{"compound": "SrAuAs", "space_group": "P63/mmc, no. 194", "method": "HISS", "cell volume per atom [A^3/atom]": 24.6}
{"compound": "NaBrF2", "space_group": "P63/mmc, no. 194", "method": "HSE", "cell volume per atom [A^3/atom]": 18.6}